DFT results

Formula; Symmetry; System; Theory; Result; observed
Ir6Ti2B; Fm-3m, no. 225; -; DFT-PBE; "density 16.68 g/cc; cohesive energy 7.46 eV atom⁻¹; Fermi-level density of states 0.36 per eV per atom"; -
AlNi2UCe; Cmmm, no. 65; spin-restricted; DFT-r2SCAN; "density 9.51 g/cc; cohesive energy 4.74 eV atom⁻¹; Fermi-level density of states 0.742 per eV per atom"; -
K4SBr2; R-3m; -; r2SCAN+rVV10; "density 2.40 g/cc; energy relative to competing phases 64 meV/atom; cohesive energy 3.00 eV atom⁻¹"; -
TlHgK; P6_3/mmc, no. 194; -; DFT-r2SCAN; "density 7.60 g/cc; cohesive energy 1.33 eV atom⁻¹; Fermi-level density of states 0.56 per eV per atom"; -
MgLiP; P4/nmm, no. 129; -; LAK; density 1.83 g/cc; -
AlZr2Si; P2_1/m, no. 11; spin-restricted; DFT-r2SCAN; "density 5.24 g/cc; cohesive energy 5.69 eV atom⁻¹; Fermi-level density of states 0.46 per eV per atom"; -
Mn3K2I8; R-3m, no. 166; -; r2SCAN+U+rVV10; "density 4.13 g/cc; energy relative to competing phases 38 meV/atom"; -
BaCsCl3; Pnma, no. 62; -; r2SCAN+rVV10; "density 3.23 g/cc; energy relative to competing phases 72 meV/atom; cohesive energy 4.07 eV atom⁻¹"; -
cesium hexafluoroiodate(V); Fm-3m, no. 225; -; DFT-r2SCAN; "density 2.48 g/cc; energy relative to competing phases 48 meV/atom; cohesive energy 2.91 eV atom⁻¹"; -
InAlCl4; P21/c; -; r2SCAN+rVV10; "density 2.78 g/cc; energy relative to competing phases -36 meV/atom; cohesive energy 3.55 eV atom⁻¹"; -
La2Sr3I6Br6; P6/m, no. 175; -; r2SCAN+rVV10; "density 2.86 g/cc; cohesive energy 3.87 eV atom⁻¹"; -
Ca4FeO5; C2/m; -; r2SCAN+U; density 3.79 g/cc; -
Pt4CaGe2; I4/mcm, no. 140; spin-restricted; DFT-r2SCAN; "density 12.83 g/cc; cohesive energy 5.26 eV atom⁻¹; Fermi-level density of states 0.32 per eV per atom"; -
mercury(II) cyanamide; P2_1/c, no. 14; -; r2SCAN+D4; "density 6.54 g/cc; energy relative to competing phases 435 meV/atom"; -
CrCuRbF6; C2, no. 5; -; r2SCAN+rVV10; "density 4.13 g/cc; energy relative to competing phases 15 meV/atom; cohesive energy 4.30 eV atom⁻¹"; -
Sc2Sr2B4O11; P-1, no. 2; -; DFT-PBE; "density 3.54 g/cc; energy relative to competing phases 6 meV/atom; cohesive energy 6.65 eV atom⁻¹"; -
Al5C3N; R-3m, no. 166; -; DFT-r2SCAN; "density 3.02 g/cc; energy relative to competing phases 72 meV/atom; cohesive energy 5.53 eV atom⁻¹; Fermi-level density of states 0.042 per eV per atom"; Al5C3N (P63mc): density = 3.039 g/cm³ (X-ray density, X-ray diffraction)
ordered LiSn0.5Si0.5S2; I-42m, no. 121; -; DFT-r2SCAN; "density 3.01 g/cc; energy relative to competing phases 31 meV/atom; cohesive energy 3.86 eV atom⁻¹"; -
MoLi3Cl6; R3m, no. 160; -; r2SCAN+D4; "density 2.57 g/cc; energy relative to competing phases 58 meV/atom"; -
BeLi2O2; I-42d, no. 122; -; DFT-r2SCAN; "density 2.50 g/cc; energy relative to competing phases 85 meV/atom; cohesive energy 4.83 eV atom⁻¹"; -
Nd3Mg; Fm-3m; -; DFT-PBE; "density 5.86 g/cc; energy relative to competing phases 110 meV/atom; Fermi-level density of states 1.82 per eV per atom"; -
Cs2PaO2F5; P1, no. 1; -; r2SCAN+rVV10; "density 5.59 g/cc; energy relative to competing phases 68 meV/atom; cohesive energy 5.10 eV atom⁻¹"; -
chalcopyrite AGSe; -; -; r2SCAN+rVV10; "density 5.69 g/cc; energy relative to competing phases -28 meV/atom; cohesive energy 3.42 eV atom⁻¹"; density = 5.84 g/cm³ (chalcopyrite, X-ray), cohesive energy = 3.651 eV per atom (mass spectrometry)
Y4Ni4Si7; Cmcm; -; DFT-r2SCAN; "density 5.27 g/cc; energy relative to competing phases 33 meV/atom; cohesive energy 5.37 eV atom⁻¹; Fermi-level density of states 0.43 per eV per atom"; -